Computed values

CdGeN2 (I-42d), (110) surface, 6.9 Å film; HSE06; mean nearest-neighbour distance 1.895 Å; slab thickness d between the centres of the outermost atoms 5.852 Å; smallest interatomic separation 1.748 Å
monoclinic LiVTiSe4 (Cm, monoclinic), (010) surface plane, slab thickness = 5.2 Å; PBEsol; mean nearest-neighbour distance 2.423 Å; slab thickness d between the centres of the outermost atoms 4.099 Å; smallest interatomic separation 2.312 Å
rhombohedral RuPt2Al4 (R-3m, rhombohedral), (11-20) surface plane, slab thickness = 10.5 Å; r2SCAN; mean nearest-neighbour distance 2.529 Å; slab thickness d between the centres of the outermost atoms 8.432 Å; smallest interatomic separation 2.507 Å
rhombohedral RbLaS2 (R-3m, rhombohedral), (11-20) surface plane, slab thickness = 6.4 Å; HSE06; mean nearest-neighbour distance 2.921 Å; slab thickness d between the centres of the outermost atoms 4.591 Å; smallest interatomic separation 2.725 Å
wurtzite gallium phosphide, (11-20) surface plane, slab thickness = 3.8 Å; r2SCAN; mean nearest-neighbour distance 2.277 Å; slab thickness d between the centres of the outermost atoms 2.241 Å; smallest interatomic separation 2.277 Å
rhombohedral KScSe2 (R-3m, rhombohedral), (11-20) surface plane, slab thickness = 7.9 Å; HSE06; mean nearest-neighbour distance 2.767 Å; slab thickness d between the centres of the outermost atoms 6.658 Å; smallest interatomic separation 2.552 Å
rhombohedral ordered Cd0.6Zn0.4Se0.2Te0.8 (R3m, rhombohedral), (11-20) surface plane, slab thickness = 6.6 Å; HSE06; mean nearest-neighbour distance 2.637 Å; slab thickness d between the centres of the outermost atoms 5.025 Å; smallest interatomic separation 2.587 Å
hexagonal CaMg3Cu3 (P6_3/m, hexagonal), (0001) surface plane, slab thickness = 6.3 Å; r2SCAN; mean nearest-neighbour distance 2.698 Å; slab thickness d between the centres of the outermost atoms 4.234 Å; smallest interatomic separation 2.632 Å
monoclinic ordered In0.5GaAl0.5Se3 (C2/c, monoclinic), (110) surface plane, slab thickness = 8.4 Å; HSE06; mean nearest-neighbour distance 2.372 Å; slab thickness d between the centres of the outermost atoms 8.252 Å; smallest interatomic separation 2.294 Å
rhombohedral YLuO3 (R3c, rhombohedral), (11-20) surface plane, slab thickness = 5.7 Å; HSE06; mean nearest-neighbour distance 2.174 Å; slab thickness d between the centres of the outermost atoms 4.598 Å; smallest interatomic separation 2.102 Å
monoclinic CaTl2Br4 (C2/m, monoclinic), (001) surface plane, slab thickness = 15.8 Å; HSE06; mean nearest-neighbour distance 2.977 Å; slab thickness d between the centres of the outermost atoms 13.62 Å; smallest interatomic separation 2.865 Å
Fe5WSi4 (P4/mmm), (110) surface, 7.7 Å film; PBEsol; mean nearest-neighbour distance 2.352 Å; slab thickness d between the centres of the outermost atoms 6.042 Å; smallest interatomic separation 2.302 Å
monoclinic Mn2Fe (C2/m, monoclinic), (100) surface plane, slab thickness = 8.6 Å; PBEsol (remark: doubtful); mean nearest-neighbour distance 2.360 Å; slab thickness d between the centres of the outermost atoms 7.538 Å; smallest interatomic separation 2.316 Å
InAlSbAs (P3m1), (11-20) surface, 8.6 Å film; HSE06; mean nearest-neighbour distance 2.539 Å; slab thickness d between the centres of the outermost atoms 7.103 Å; smallest interatomic separation 2.408 Å
Ba2CoN2, (001) film, about 13 Å thick (on the ordered crystal's own axes), with P for the outermost N; PBEsol; mean nearest-neighbour distance 2.245 Å; thickness t measured between outermost atomic centres 11.49 Å; separation between a replacement atom and the closest atom in the rest of the thin film 2.118 Å
monoclinic VNbO4 (C2/m, monoclinic), (001) surface plane, slab thickness = 12.5 Å; HSE06; mean nearest-neighbour distance 1.885 Å; slab thickness d between the centres of the outermost atoms 10.96 Å; smallest interatomic separation 1.778 Å
monoclinic FeNiSe4 (C2/m, monoclinic), 2D sheet, 1-layer slab; r2SCAN+rVV10; mean nearest-neighbour distance 2.381 Å; thickness t measured between outermost atomic centres 2.687 Å; cell parameter a 3.397 Å; lattice constant b 6.017 Å
monoclinic HfSnPtSe6 (Cm, monoclinic), 2D sheet, 2 layers thick; HSE06+D3; mean nearest-neighbour distance 2.573 Å; thickness t measured between outermost atomic centres 9.469 Å; average layer spacing d_avg 6.295 Å
Hf2NiC (Cmcm), (001) surface, 10.1 Å film; r2SCAN; mean nearest-neighbour distance 2.288 Å; slab thickness d between the centres of the outermost atoms 8.961 Å; smallest interatomic separation 2.132 Å
monoclinic ZrTi2Sn2Se10 (C2/m, monoclinic), 2D sheet, 2 layers thick; r2SCAN+D3(BJ); mean nearest-neighbour distance 2.609 Å; thickness t measured between outermost atomic centres 9.434 Å; average layer spacing d_avg 6.183 Å
CaMgLa2 (P4/mmm), (110) surface, 14.1 Å film; r2SCAN; mean nearest-neighbour distance 3.413 Å; slab thickness d between the centres of the outermost atoms 11.72 Å; smallest interatomic separation 3.086 Å
WCuAl (P3112), (0001) surface, 10.6 Å film; r2SCAN; mean nearest-neighbour distance 2.569 Å; slab thickness d between the centres of the outermost atoms 8.919 Å; smallest interatomic separation 2.473 Å
tetragonal TiRu2Al (P4/mmm, tetragonal), (110) surface plane, slab thickness = 4.3 Å; r2SCAN; mean nearest-neighbour distance 2.526 Å; slab thickness d between the centres of the outermost atoms 2.191 Å; smallest interatomic separation 2.515 Å
monoclinic CeRuSn (C2/m, monoclinic), (010) surface plane, slab thickness = 9.5 Å; r2SCAN; mean nearest-neighbour distance 2.377 Å; slab thickness d between the centres of the outermost atoms 7.500 Å; smallest interatomic separation 2.177 Å